phosphorus replacing silicon at the interface between PtSi(110) and Si(111), 1.3 × 10¹⁴ atoms per square centimeter
functional: hybrid DFT (HSE06)
remark: an idealized interface; the same calculation in r2SCAN failed its lab check
electron Schottky barrier height: 0.11 eV
hole Schottky barrier height: 1.04 eV

S in place of Si at the interface of NiSi(100) on Si(111), 1.3×10¹⁴ per cm²
functional: DFT (r2SCAN)
remark: an idealized interface; this method failed its lab check
electron Schottky barrier height: 0.26 eV
hole Schottky barrier height: 0.51 eV